Computed values

r2SCAN meta-GGA gives Nb₂TaZr₂N₅ (No. 44) (uniaxial [100] strain of +3%) a density of states within about 0.2 eV of the Fermi level of 0.366 states/eV per atom and a uniaxial stress, positive in tension of 9.302 GPa.